Computed values

RbAg3TeSe in P3m1 | HSE06 hybrid DFT | ΔEf -0.50 eV per atom
Sr4SnS5 in I4/mmm | DFT (PBEsol) | ΔEf -1.86 eV per atom
ordered Ba0.5Sr0.5SnS3 in Amm2 | DFT-LDA | ΔEf -1.28 eV per atom
VNbW2C2 in Pm | r2SCAN meta-GGA | ΔEf -0.34 eV per atom
SrNiCuSi in R3m | r2SCAN-L | ΔEf -0.38 eV per atom
Sr2AlO3H in I4mm | r2SCAN+D3(BJ) (remark: doubtful: it includes the strain energy of another functional's geometry) | ΔEf -2.72 eV per atom
Ti4InC2P in P-6m2 | r2SCAN meta-GGA | ΔEf -0.99 eV per atom
SrCuAgPbSSe3 in P1 | DFT (PBEsol) | ΔEf -0.58 eV per atom